DFT results

crystal, space group, system, theory, remark, result
Co2FeGa, Fm-3m, -, DFT (r2SCAN), -, average energy of a set of vacancies 1.32 eV
AlBaLaO4, "P212121, No. 19", -, DD-RSH-CAM with spin-orbit coupling, -, calculated DD-RSH-CAM Eg(min. direct) − Eg(fundamental) 0.00 eV
CuSmSn, "P63mc, No. 186", -, DFT (r2SCAN), -, theoretical density 8.21 g/cm³; decomposition energy ΔEd (compound minus competing phases) 12 meV atom⁻¹; DOS at the Fermi level 0.13 per eV per atom
Pd6Si(0 0 1), "Cmcm, No. 63", -, DFT (r2SCAN), -, specific surface energy 1.56 J m-2
Cd4CrSb16Sn8Zn3, "I-4, No. 82", -, r²SCAN+rVV10, -, maximum atomic magnetic moment μ_max 3.62 μ_B; magnetization 0.04 T; magnitude of the spin polarisation P at the Fermi energy 100 %; magnetic energy difference ΔE = E_other − EFM (lowest-energy other order) 16 meV per magnetic atom
GeIn4S4, "Pa-3, No. 205", N_{Ge}, "the study of a defect (r²SCAN, against HSE06's band edges)", -, ΔHf of the defect at EF = E_VBM + Eg/2 in its most favorable growth limit 2.82 eV
Ba3Ge5(1 1 1), "Cmcm, No. 63", -, RPBE, -, ΔE_N (RPBE) 0.22 eV
tetradymite-type Sb2SeTe2(0001), "R-3m, No. 166", -, r²SCAN+rVV10, -, specific surface energy 0.10 J m-2
HoPdSn(10-10), "P-62m, No. 189", -, DFT (r2SCAN), -, work function Φ 4.04 eV
ordered PbTe0.5S0.5, "R-3m, No. 166", -, DFT (r2SCAN), -, V/N 30.5 Å³ per atom
NaCu15Ga16Te16S16, P1, -, r²SCANh, -, net spin moment 0.00 Bohr magnetons per atom
disilver selenide, "Pnma, No. 62", -, DFT (r2SCAN), -, net spin moment 0.00 Bohr magnetons per atom
As2CdGeNa(1 -1 0), "P-1, No. 2", -, DFT (r2SCAN), -, specific surface energy 0.37 J m-2
Sc2Tc, "I4/mmm, No. 139", -, DFT (PBEsol), -, modulus of elasticity in shear 18 GPa; modulus of elasticity in tension 50 GPa
Hf3TiSn4O12, Pm, -, hybrid DFT (HSE06), -, calculated Eg (with SOC) 3.44 eV
beryllium diphosphide, "C2/c, No. 15", C_{P}, a hydrogen-like model (on r²SCAN's band mass), a hydrogen-like estimate, EA − EV 0.07 eV; distance of the deepest charge transition level from the closer band edge 0.07 eV
TiTa2C3, Immm, dilute As solute, DFT (r2SCAN), -, ΔH_sol(As) 2.59 eV; solution energy of As at the solubility limit 3.40 eV; As impurity relaxation volume Ω_rel 13.1 Å³
CrGaV6, "Pm-3, No. 200", -, DFT (r2SCAN), -, elongation ratio of the Wulff shape 1; degree of flatness of the equilibrium particle shape 1; surface area fraction of the dominant form on the equilibrium crystal shape 47 %; surface energy weighted by Wulff facet area fractions 2.556 J m-2; E_form (5 nm NP) 0.146 eV atom⁻¹; sphericity of the equilibrium crystal shape 0.98
AgZnGaTe3, Cm, -, "derived from HSE06, and from the study of doping limits (r²SCAN, against HSE06's band edges)", -, separation of the n-type and p-type Fermi-level pinning energies 0.79 eV
Dy2Fe14Al3, R-3m, -, DFT (r2SCAN), 4f moments left out, net spin moment 1.79 Bohr magnetons per atom
BiScO4, Cmmm, -, "r²SCAN+rVV10, without spin-orbit coupling, averaged at 300 K, over all directions", -, average effective mass of holes 1.76 m_0
Ti2MoPb, P4/mmm, -, r²SCAN+rVV10, -, heat of formation -0.17 eV atom⁻¹
HfN6Ti4, "Cmcm, No. 63", isolated H solute atom, DFT (r2SCAN), -, heat of solution of hydrogen on the nitrogen sublattice 1.60 eV; enthalpy of solution of H substituting for N at the solubility limit 2.05 eV; volume change per H atom substituting for N -0.7 Å³
CdNa2S4Sn, "I-4, No. 82", -, hybrid DFT (HSE06), -, calculated VBM–CBM gap 2.97 eV